Simulation summary

We ran LAK on r2SCAN geometries on an O atom (bonded to 2 Ga and 1 Zn; 2.69 Å from the defect) at an O vacancy holding two H (charge 0; as two H on metals; the missing O was bonded to 3 Ga and 1 Zn; nearest metals Ga at 1.7 Å, Ga at 2.0 Å, Ga at 2.4 Å, Zn at 2.7 Å and Ga at 3.5 Å) in amorphous mixed oxide of indium, gallium and zinc in the atomic proportions 1:4:1 (remark: such values missed their lab check; a learned potential made the glass) and found that its ¹⁷O quadrupolar coupling constant C_Q is 4.54 MHz.
We ran LAK on r2SCAN geometries on an O atom (bonded to 2 In and 1 Zn; 3.47 Å from the defect) at an O vacancy holding one H (charge -1; as H on metal; the missing O was bonded to 3 In and 1 Zn; nearest metals Zn at 1.7 Å, In at 1.9 Å, In at 2.7 Å, Zn at 3.1 Å and In at 3.2 Å) in amorphous mixed oxide of indium, gallium and zinc in the atomic proportions 5:1:6 (remark: such values missed their lab check; a learned potential made the glass; metals trap two of the electrons, and in HSE06 such forms are almost never as stable as charge +1) and found that its ¹⁷O quadrupolar coupling constant C_Q is 3.73 MHz.
When an O atom (bonded to 1 In and 2 Ga; 2.79 Å from the defect) at an O vacancy holding one H (charge -1; as H on metal; the missing O was bonded to 3 In and 1 Ga; nearest metals Ga at 1.5 Å, In at 2.4 Å, In at 2.4 Å, In at 2.5 Å and Ga at 3.6 Å) in amorphous In-Ga oxide (In:Ga = 1:1) is calculated with HSE06 on r2SCAN geometries (remark: such values missed their lab check; a learned potential made the glass; it may ionize in a larger cell; metals trap two of the electrons, and in HSE06 such forms are almost never as stable as charge +1), the ¹⁷O quadrupolar coupling constant C_Q is 5.73 MHz.
When an O atom (bonded to 1 In and 2 Ga; to 1 In, 1 Ga and 1 Zn without the defect; 2.08 Å from the defect) at an O vacancy (charge +2; the missing O was bonded to 1 In, 2 Ga and 1 Zn; nearest metals Ga at 2.1 Å, Ga at 2.3 Å, In at 2.7 Å, Ga at 3.0 Å and Zn at 3.0 Å) in amorphous mixed oxide of indium, gallium and zinc in the atomic proportions 2:1:1 is calculated with LAK on r2SCAN geometries (remark: such values missed their lab check; a learned potential made the glass; includes a lasting rearrangement of the glass), the ¹⁷O quadrupolar coupling constant C_Q is 6.05 MHz.
When an O atom (bonded to 3 Ga; 2.58 Å from the defect) at interstitial H (charge -1; as a hydroxyl; nearest metals Ga at 2.4 Å, Ga at 2.5 Å, Ga at 2.9 Å, Ga at 3.0 Å and Ga at 3.2 Å) in Ga-Zn-O in the amorphous phase (Ga:Zn at. ratio 5:1) is calculated with LAK on r2SCAN geometries (remark: such values missed their lab check; a learned potential made the glass; metals trap two of the electrons; includes a lasting rearrangement of the glass), the ¹⁷O quadrupolar coupling constant C_Q is 3.04 MHz.
When an O atom (bonded to 3 Ga at 1.84 to 1.96 Å) in In-Ga-O in the amorphous phase (In:Ga at. ratio 1:2) (defect-free quenched configuration #6) is calculated with HSE06 on r2SCAN geometries (remark: such values missed their lab check; a learned potential made the glass), the ¹⁷O quadrupolar coupling constant C_Q is 6.25 MHz.
When an O atom (bonded to 2 Ga and 1 Zn; 3.24 Å from the defect) at interstitial H (charge -1; as H on metal; nearest metals Zn at 1.7 Å, Zn at 1.7 Å, Ga at 2.6 Å, Ga at 3.0 Å and Zn at 3.6 Å) in amorphous In-Ga-Zn oxide (In:Ga:Zn = 1:3:2) is calculated with LAK on r2SCAN geometries (remark: such values missed their lab check; a learned potential made the glass; usually not the lowest form at this charge), the ¹⁷O quadrupolar coupling constant C_Q is 5.81 MHz.
We ran HSE06 on r2SCAN geometries on an O atom (bonded to 4 In; 3.86 Å from the defect) at interstitial H (charge -1; as H on metal; nearest metals In at 1.7 Å, In at 1.8 Å, In at 2.7 Å, Zn at 3.4 Å and Zn at 3.6 Å) in amorphous In-Zn oxide (In:Zn = 5:1) (remark: such values missed their lab check; a learned potential made the glass; usually not the lowest form at this charge) and found that its ¹⁷O quadrupolar coupling constant C_Q is 1.56 MHz.
When an O atom (bonded to 3 In and 1 Zn; 3.22 Å from the defect) at interstitial H (charge -1; as a hydroxyl; nearest metals Zn at 2.5 Å, In at 2.6 Å, In at 2.8 Å, In at 2.9 Å and In at 3.3 Å) in amorphous mixed oxide of indium, gallium and zinc in the atomic proportions 10:1:1 is calculated with r2SCAN (remark: such values missed their lab check; a learned potential made the glass; it may ionize in a larger cell; metals trap two of the electrons, and in HSE06 such forms are almost never as stable as charge +1; the sign means little, as η is near 1), the ¹⁷O quadrupolar coupling constant C_Q is -2.50 MHz and the electric-field-gradient (EFG) asymmetry η is 0.92.
When an O atom (bonded to 3 In and 1 Zn; 2.88 Å from the defect) at interstitial H (charge +1; as a hydroxyl; nearest metals Zn at 2.4 Å, In at 2.5 Å, In at 2.6 Å, In at 2.7 Å and Zn at 2.8 Å) in amorphous In-Zn oxide (In:Zn = 2:1) is calculated with HSE06 on r2SCAN geometries (remark: such values missed their lab check; a learned potential made the glass), the ¹⁷O quadrupolar coupling constant C_Q is 2.54 MHz.
When an O atom (bonded to 4 Zn; 3.68 Å from the defect) at interstitial H (charge +1; as a hydroxyl; nearest metals In at 2.5 Å, Zn at 2.5 Å, Zn at 2.6 Å, Zn at 2.8 Å and Zn at 2.8 Å) in In-Zn-O in the amorphous phase (In:Zn at. ratio 1:5) is calculated with HSE06 on r2SCAN geometries (remark: such values missed their lab check; a learned potential made the glass; includes a lasting rearrangement of the glass), the ¹⁷O quadrupolar coupling constant C_Q is 3.45 MHz.
When an O atom (bonded to 2 Ga and 1 Zn; 2.89 Å from the defect) at an O vacancy holding one H (charge +1; as H on metal; the missing O was bonded to 3 Ga; nearest metals Ga at 1.8 Å, Ga at 1.9 Å, Ga at 2.9 Å, Ga at 3.5 Å and Zn at 3.5 Å) in amorphous Ga-Zn oxide (Ga:Zn = 2:1) is calculated with LAK on r2SCAN geometries (remark: such values missed their lab check; a learned potential made the glass), the ¹⁷O quadrupolar coupling constant C_Q is 4.95 MHz.
When an O atom (bonded to 3 Ga; to 1 In and 2 Ga without the defect; 3.76 Å from the defect) at an O vacancy with two H 4.0 and 5.8 Å away (charge +2; as one H on metal and a hydroxyl; the missing O was bonded to 3 Ga; the metals nearest to the vacant site are Ga at 2.1 Å, Ga at 2.2 Å, Ga at 2.6 Å, Ga at 2.8 Å and Ga at 3.0 Å) in In-Ga-O in the amorphous phase (In:Ga at. ratio 1:5) is calculated with HSE06 on r2SCAN geometries (remark: such values missed their lab check; a learned potential made the glass; includes a lasting rearrangement of the glass), the ¹⁷O quadrupolar coupling constant C_Q is 6.06 MHz.
When an O atom (bonded to 3 In and 1 Ga at 1.94 to 2.30 Å) in amorphous mixed oxide of indium, gallium and zinc in the atomic proportions 4:1:1 (defect-free quenched configuration #6) is calculated with r2SCAN (remark: such values missed their lab check; a learned potential made the glass), the ¹⁷O quadrupolar coupling constant C_Q is -2.38 MHz and the electric-field-gradient (EFG) asymmetry η is 0.43.
When an O atom (bonded to 4 Zn; 2.85 Å from the defect) at interstitial H (charge -1; as a hydroxyl; nearest metals Zn at 2.4 Å, Zn at 2.6 Å, Zn at 2.7 Å, Zn at 2.7 Å and Zn at 2.7 Å) in Ga-Zn-O in the amorphous phase (Ga:Zn at. ratio 1:5) is calculated with LAK on r2SCAN geometries (remark: such values missed their lab check; a learned potential made the glass; metals trap two of the electrons, and in HSE06 such forms are almost never as stable as charge +1; includes a lasting rearrangement of the glass), the ¹⁷O quadrupolar coupling constant C_Q is -1.75 MHz.
We ran HSE06 on r2SCAN geometries on an O atom (bonded to 3 In and 1 Zn; to 4 In and 1 Zn without the defect; 3.67 Å from the defect) at interstitial H (charge +1; as a hydroxyl; nearest metals Ga at 2.3 Å, In at 2.7 Å, In at 2.7 Å, In at 2.9 Å and In at 2.9 Å) in amorphous mixed oxide of indium, gallium and zinc in the atomic proportions 3:1:2 (remark: such values missed their lab check; a learned potential made the glass; includes a lasting rearrangement of the glass) and found that its ¹⁷O quadrupolar coupling constant C_Q is 2.61 MHz.
We ran r2SCAN on an O atom (bonded to 4 In; 3.20 Å from the defect) at interstitial H (charge +1; as a hydroxyl; nearest metals Ga at 2.6 Å, In at 2.7 Å, In at 2.8 Å, In at 2.8 Å and Ga at 3.1 Å) in In-Ga-O in the amorphous phase (In:Ga at. ratio 2:1) (remark: such values missed their lab check; a learned potential made the glass; the sign means little, as η is near 1) and found that its ¹⁷O quadrupolar coupling constant C_Q is 2.45 MHz and its electric-field-gradient (EFG) asymmetry η is 0.94.
We ran r2SCAN on an O atom (bonded to 2 In and 1 Ga; 1.66 Å from the defect) at interstitial H (charge -1; as a hydroxyl; nearest metals Ga at 2.5 Å, Zn at 2.5 Å, In at 3.0 Å, In at 3.0 Å and Ga at 3.0 Å) in amorphous mixed oxide of indium, gallium and zinc in the atomic proportions 1:3:6 (remark: such values missed their lab check; a learned potential made the glass; it may ionize in a larger cell; metals trap two of the electrons, and in HSE06 such forms are almost never as stable as charge +1) and found that its ¹⁷O quadrupolar coupling constant C_Q is 2.61 MHz and its electric-field-gradient (EFG) asymmetry η is 0.57.
When an O atom (bonded to 3 Ga; 2.95 Å from the defect) at an O vacancy (charge +2; the missing O was bonded to 2 Ga and 1 Zn; nearest metals Ga at 1.9 Å, Zn at 2.0 Å, Ga at 2.7 Å, Ga at 3.3 Å and Zn at 3.4 Å) in Ga-Zn-O in the amorphous phase (Ga:Zn at. ratio 1:1) is calculated with HSE06 on r2SCAN geometries (remark: such values missed their lab check; a learned potential made the glass), the ¹⁷O quadrupolar coupling constant C_Q is 6.20 MHz.
When an O atom (bonded to 1 In and 2 Ga at 1.83 to 2.16 Å) in amorphous In-Ga oxide (In:Ga = 3:1) (defect-free, quenched sample 7) is calculated with r2SCAN (remark: such values missed their lab check; a learned potential made the glass), the ¹⁷O quadrupolar coupling constant C_Q is -4.16 MHz and the electric-field-gradient (EFG) asymmetry η is 0.74.
When an O atom (neighbours Zn at 1.95 Å (which has 4 O), Zn at 1.98 Å (4 O), In at 2.04 Å (5 O), Zn at 2.06 Å (4 O); 3.08 Å from the defect) at an O vacancy with one H 3.9 Å away (charge -1; as H on metal; the missing O was bonded to 1 In and 3 Zn; the metals nearest to the vacant site are In at 1.7 Å, Zn at 1.8 Å, In at 2.4 Å, In at 2.5 Å and Zn at 3.2 Å) in In-Zn-O in the amorphous phase (In:Zn at. ratio 1:2) is calculated with r2SCAN (remark: such values missed their lab check; a learned potential made the glass; it may ionize in a larger cell; metals trap two of the electrons, and in HSE06 such forms are almost never as stable as charge +1; includes a lasting rearrangement of the glass; the sign means little, as η is near 1), the ¹⁷O quadrupolar coupling constant C_Q is 3.40 MHz and the electric-field-gradient (EFG) asymmetry η is 0.95.
When an O atom (bonded to 4 In and 1 Zn; 3.00 Å from the defect) at an O vacancy with one H 2.2 Å away (charge -1; as H on metal; the missing O was bonded to 1 Ga and 2 Zn; the metals nearest to the vacant site are In at 1.6 Å, In at 1.8 Å, Ga at 2.5 Å, Zn at 2.6 Å and Zn at 3.2 Å) in amorphous In-Ga-Zn oxide (In:Ga:Zn = 2:1:3) is calculated with HSE06 on r2SCAN geometries (remark: such values missed their lab check; a learned potential made the glass; the structure isn't a minimum in HSE06; metals trap two of the electrons, and in HSE06 such forms are almost never as stable as charge +1; includes a lasting rearrangement of the glass), the ¹⁷O quadrupolar coupling constant C_Q is -1.02 MHz.
We ran HSE06 on r2SCAN geometries on an O atom (bonded to 3 Ga; 3.12 Å from the defect) at an O vacancy with one H 2.9 Å away (charge -1; as H on metal; the missing O was bonded to 3 Ga; the metals nearest to the vacant site are Ga at 1.3 Å, Ga at 1.6 Å, Ga at 2.6 Å, Ga at 3.5 Å and Ga at 3.5 Å) in am-Ga2O3 (remark: such values missed their lab check; a learned potential made the glass; metals trap two of the electrons) and found that its ¹⁷O quadrupolar coupling constant C_Q is 4.75 MHz.
When an O atom (bonded to 1 In, 1 Ga and 2 Zn; 3.71 Å from the defect) at an O vacancy (charge 0; the missing O was bonded to 3 In and 1 Zn; nearest metals Zn at 1.7 Å, In at 2.0 Å, In at 2.2 Å, In at 2.8 Å and Zn at 3.0 Å) in amorphous mixed oxide of indium, gallium and zinc in the atomic proportions 5:1:3 is calculated with r2SCAN (remark: such values missed their lab check; a learned potential made the glass; it may ionize in a larger cell), the ¹⁷O quadrupolar coupling constant C_Q is 2.24 MHz and the electric-field-gradient (EFG) asymmetry η is 0.54.
When an O atom (bonded to 1 Ga and 3 Zn; 3.79 Å from the defect) at an O vacancy holding one H (charge +1; as H on metal; the missing O was bonded to 1 Ga and 2 Zn; nearest metals Ga at 1.7 Å, Zn at 1.9 Å, Zn at 3.3 Å, Zn at 3.3 Å and Ga at 3.3 Å) in Ga-Zn-O in the amorphous phase (Ga:Zn at. ratio 1:2) is calculated with LAK on r2SCAN geometries (remark: such values missed their lab check; a learned potential made the glass), the ¹⁷O quadrupolar coupling constant C_Q is -2.22 MHz.
We ran r2SCAN on an O atom (bonded to 2 In and 2 Ga; to 2 In and 1 Ga without the defect; 3.38 Å from the defect) at interstitial H (charge -1; as a hydroxyl; nearest metals Ga at 2.5 Å, In at 2.7 Å, Ga at 2.7 Å, In at 2.9 Å and Ga at 3.1 Å) in amorphous mixed oxide of indium, gallium and zinc in the atomic proportions 3:1:1 (remark: such values missed their lab check; a learned potential made the glass; it may ionize in a larger cell; metals trap two of the electrons, and in HSE06 such forms are almost never as stable as charge +1; includes a lasting rearrangement of the glass; the sign means little, as η is near 1) and found that its ¹⁷O quadrupolar coupling constant C_Q is 3.14 MHz and its electric-field-gradient (EFG) asymmetry η is 0.92.
When an O atom (bonded to 1 In and 2 Ga; 3.05 Å from the defect) at an O vacancy (charge 0; the missing O was bonded to 1 In and 2 Ga; nearest metals Ga at 1.6 Å, Ga at 1.6 Å, In at 2.3 Å, Ga at 3.5 Å and Ga at 3.8 Å) in amorphous In-Ga-Zn oxide (In:Ga:Zn = 2:3:1) is calculated with r2SCAN (remark: such values missed their lab check; a learned potential made the glass), the ¹⁷O quadrupolar coupling constant C_Q is 5.81 MHz and the electric-field-gradient (EFG) asymmetry η is 0.47.
We ran r2SCAN on an O atom (bonded to 2 Ga and 1 Zn; 2.73 Å from the defect) at an O vacancy holding one H (charge -1; as H on metal; the missing O was bonded to 2 In, 1 Ga and 1 Zn; nearest metals Zn at 1.9 Å, In at 2.3 Å, In at 2.3 Å, Ga at 2.5 Å and In at 3.4 Å) in amorphous In-Ga-Zn oxide (In:Ga:Zn = 1:2:1) (remark: such values missed their lab check; a learned potential made the glass; it may ionize in a larger cell; metals trap two of the electrons, and in HSE06 such forms are almost never as stable as charge +1) and found that its ¹⁷O quadrupolar coupling constant C_Q is 4.21 MHz and its electric-field-gradient (EFG) asymmetry η is 0.87.
When an O atom (bonded to 2 In and 2 Zn; 3.18 Å from the defect) at an O vacancy holding one H (charge +1; as H on metal; the missing O was bonded to 2 In and 2 Zn; nearest metals Zn at 1.7 Å, In at 2.2 Å, In at 2.5 Å, Zn at 2.7 Å and Ga at 3.2 Å) in amorphous mixed oxide of indium, gallium and zinc in the atomic proportions 1:1:2 is calculated with r2SCAN (remark: such values missed their lab check; a learned potential made the glass), the ¹⁷O quadrupolar coupling constant C_Q is 2.09 MHz and the electric-field-gradient (EFG) asymmetry η is 0.29.
We ran r2SCAN on an O atom (bonded to 3 In; 2.86 Å from the defect) at an O vacancy holding one H (charge -1; as H on metal; the missing O was bonded to 3 In; nearest metals In at 1.7 Å, In at 1.9 Å, In at 2.2 Å, In at 3.3 Å and In at 3.7 Å) in amorphous In2O3 (remark: such values missed their lab check; a learned potential made the glass; the structure isn't a minimum in HSE06; it may ionize in a larger cell; metals trap two of the electrons, and in HSE06 such forms are almost never as stable as charge +1) and found that its ¹⁷O quadrupolar coupling constant C_Q is 5.66 MHz and its electric-field-gradient (EFG) asymmetry η is 0.56.
We ran LAK on r2SCAN geometries on an O atom (bonded to 1 In, 1 Ga and 1 Zn; to 1 In, 1 Ga and 2 Zn without the defect; 2.48 Å from the defect) at an O vacancy holding one H (charge -1; as H on metal; the missing O was bonded to 1 In, 1 Ga and 1 Zn; nearest metals Ga at 1.5 Å, Zn at 1.9 Å, In at 2.0 Å, Zn at 3.4 Å and Zn at 3.7 Å) in amorphous mixed oxide of indium, gallium and zinc in the atomic proportions 2:1:2 (remark: such values missed their lab check; a learned potential made the glass; it may ionize in a larger cell; metals trap two of the electrons, and in HSE06 such forms are almost never as stable as charge +1) and found that its ¹⁷O quadrupolar coupling constant C_Q is 3.91 MHz.
When an O atom (bonded to 3 Ga; 2.52 Å from the defect) at an O vacancy with one H 4.4 Å away (charge +1; as H on metal; the missing O was bonded to 2 Ga and 1 Zn; the metals nearest to the vacant site are Ga at 1.8 Å, Ga at 2.0 Å, Zn at 2.7 Å, Zn at 2.9 Å and Zn at 3.2 Å) in melt-quenched amorphous InGaZnO4 (quench rate 3 K/ps) is calculated with HSE06 on r2SCAN geometries (remark: such values missed their lab check; a learned potential made the glass), the ¹⁷O quadrupolar coupling constant C_Q is 5.18 MHz.